Computed values

Compound & Space group & System & Method & Remark & Result & lab value \\
\hline
ordered GeSe$_{0.75}$S$_{0.25}$ & #31 & - & r2SCAN+rVV10 & - & V/N 22 Å3/atom & - \\
LaP2 & Cc & - & perturbation theory (r2SCAN) & - & electronic contribution to the dielectric constant as entered in AMSET 13.5 & - \\
Mn$_{2}$AlSi$_{2}$ & #12 & - & r²SCAN & - & TDDFT reflectance at 58.4 nm 14.4 %; TDDFT reflectance at 30.4 nm 0.32 %; attenuation length at a wavelength of 58.4 nm from time-dependent DFT 17.9 nm; attenuation length at a wavelength of 30.4 nm from time-dependent DFT 48.2 nm & - \\
YMnGaO$_{5}$ & #55 & - & Boltzmann equation in r2SCAN & without scattering by spins & κ$_{L}$ anisotropy (max/min) at 300 K from the r²SCAN phonon BTE 1.59; minimum over directions of the lattice thermal conductivity κ$_{l}$ at 300 K from r2SCAN Boltzmann transport 8.50 W/(m·K); orientation-averaged phonon thermal conductivity at 300 K from r²SCAN Boltzmann transport calculations 11.01 W/(m·K) & - \\
Ti5Mo3 & Pmm2 & - & r2SCAN+rVV10 & - & modulus of rigidity (G) 26 GPa; modulus of elasticity in tension 73 GPa & - \\
Sr$_{2}$Zn$_{3}$Ge & #25 & - & r²SCAN & - & spin polarization of the current (negative for minority spin) 0.00 %; ħω_p (minimum over directions) 3.71 eV; maximum plasma frequency over all directions 4.25 eV; ρλ product 18.8 10⁻¹⁶ Ω m²; product of bulk resistivity and mean free path along the most favourable axis 16.9 10⁻¹⁶ Ω m²; (ρλ)_max (worst axis) 20.4 10⁻¹⁶ Ω m² & - \\
Sr3Rh2O7 & I4/mmm & - & r²SCAN & - & compression modulus 150 GPa & - \\
GaGeI & Cmcm & (010) surface & r2SCAN+rVV10 & - & surface formation energy 0.1 J/m^2 & - \\
Y$_{5}$Te$_{7}$ & #12 & - & r2SCAN+rVV10 & - & enthalpy of formation -1.6 eV per atom & - \\
Lu$_{6}$Te$_{2}$S (11$\bar{1}$) & #14 & - & r²SCAN & - & surface formation energy 1.0 J/m^2 & - \\
Ca$_{2}$Pd$_{4}$In$_{3}$ & #64 & - & r²SCAN & - & V/N 21 Å3/atom & - \\
Mn2Fe5Al & P4/mmm & - & r²SCAN & - & mass density 7.09 g/cm^3; energy relative to competing phases 77 meV/atom; energy of cohesion 4.20 eV per atom; N(E$_{F}$) 0.45 per eV per atom & - \\
MnN (331) & #216 & - & r²SCAN & - & surface formation energy 1.3 J/m^2 & - \\
SnS$_{2}$ & #43 & - & r²SCAN & - & enthalpy of formation -0.4 eV per atom & SnS2 (P-3m1): formation enthalpy = -153.6 kJ/mol (298 K) \\
YCuTe$_{2}$ & #10 & - & AMSET without the carriers' screening of phonons (r2SCAN's bands fitted to HSE06's, with spin-orbit coupling) & - & ratio of POP to total scattering rate for electrons in the pristine crystal at T = 600 K 98 %; AMSET n-type PF_best/PF_worst at 600 K and the optimal doping for the best axis 6.9; AMSET power factor at 600 K and optimal electron doping along the most favourable axis 11.9 μW/(cm K²); electrical conductivity at an electron concentration of 10¹⁹ cm⁻³ and 600 K (AMSET) 62 S/cm; electron mobility at n = 10¹⁹ cm⁻³ and 600 K (AMSET) 39 cm² V⁻¹ s⁻¹ & - \\
Mg$_{7}$In$_{5}$ & #12 & - & r²SCAN & - & V/N 23 Å3/atom & - \\
Sn$_{3}$WO$_{6}$ & #15 & - & HSE06, with r2SCAN's spin-orbit correction & - & computed band gap energy E$_{g}$ of the photodiode material 2.63 eV & - \\
Ga$_{2}$Al$_{2}$Sb$_{2}$O$_{9}$ & #55 & - & r2SCAN+U & - & mass density 5.20 g/cm^3; energy relative to competing phases 21 meV/atom & - \\
AgNb2Se4 & P3m1 & - & r2SCAN+rVV10 & - & net magnetic moment μ 0.0 μB per atom & - \\
Fe$_{5}$Co$_{6}$Al & #71 & - & r²SCAN & - & V/N 11 Å3/atom & - \\
La$_{3}$Mg$_{7}$In$_{4}$ & #12 & - & r2SCAN+rVV10 & - & V/N 26 Å3/atom & - \\
hexagonal close-packed Zn & - & - & r²SCAN & - & mass density 7.57 g/cm^3; energy relative to competing phases 0 meV/atom; energy of cohesion 1.47 eV per atom; N(E$_{F}$) 0.18 per eV per atom & density = 7.1 g/cm³ (hexagonal), cohesive energy = 1.36 eV per atom (heat of sublimation) \\
AlSiCN & #156 & - & r²SCAN & - & mass density 3.25 g/cm^3; energy of cohesion 6.10 eV per atom & - \\
Y$_{2}$In$_{2}$Se$_{5}$ (0001) & #164 & - & r2SCAN+rVV10 & - & electron work function 5.8 eV & - \\
Mn3GaVSe8 & R3m & - & Boltzmann equation in r2SCAN & without scattering by electrons or spins; metallic, and in good metals electrons carry most of the heat; the lattice part leaves out scattering by electrons, so may be too high & κ$_{L}$ anisotropy (max/min) at 300 K from the r²SCAN phonon BTE 1.02; minimum over directions of the lattice thermal conductivity κ$_{l}$ at 300 K from r2SCAN Boltzmann transport 1.83 W/(m·K); isotropic average of the lattice thermal conductivity at 300 K at the r2SCAN level 1.86 W/(m·K) & - \\
La$_{4}$O$_{4}$Se$_{2}$S & #38 & temperature: 300 & HSE06 & - & phonon thermal conductivity in the direction of highest conductivity at 300 K from HSE06 Boltzmann transport calculations 5.19 W/(m·K); orientation-averaged phonon thermal conductivity at 300 K excluding phonon-isotope scattering (BTE with the HSE06 hybrid functional) 3.72 W/(m·K); proportion of heat-carrying phonon scattering due to 4-phonon interactions at 300 K (Peierls-Boltzmann equation, HSE06 hybrid functional) 7.2 %; thermal-conductivity-weighted median phonon mean free path at 300 K from HSE06 BTE calculations 12.1 nm; lattice contribution to the a-axis thermal conductivity at 300 K (HSE06 + BTE) 3.87 W/(m·K); κ$_{ph}$,b (300 K, HSE06 BTE) 5.19 W/(m·K) & - \\
Ti$_{4}$V$_{3}$ & #166 & - & r²SCAN & - & modulus of rigidity (G) 41 GPa; modulus of elasticity in tension 111 GPa & - \\
SrCaPt & P21/c & - & r²SCAN & - & computed band-gap energy 0.0 eV & - \\
ordered In$_{0.25}$Al$_{0.75}$Sb & #215 & - & PBEsol, with HSE06's band energies & - & relative contribution of acoustic phonons to the resistivity for conduction electrons, to the nearest 5 per cent 5 %; electron momentum scattering time 120 fs; μ$_{e}$ (best axis, full e–ph matrix elements) 690 cm² V⁻¹ s⁻¹; magnitude of the Seebeck coefficient at an electron concentration of 10¹⁸ cm⁻³ in that model 320 μV K⁻¹; DOS effective mass m*$_{d}$ of electrons with HSE06 band energies 0.31 m0; electron mobility weighted by the density-of-states effective mass to the power 3/2 120 cm² V⁻¹ s⁻¹ & - \\
ordered Ge$_{0.5}$Si$_{0.5}$O$_{2}$ & #152 & temperature: 600, bands: hse06, carriers: electrons, doping: 19 & strained cells' levels (r2SCAN, without spin-orbit coupling) & - & electron DP constant 1.7 eV & - \\
Rb2GeF6 & P63mc & - & r2SCAN+rVV10 & - & compression modulus 30 GPa & - \\
half-Heusler ZrPtSn & - & - & HSEsol & without LO-TO splitting & ω$_{max}$(Γ) 201 cm^-1 & - \\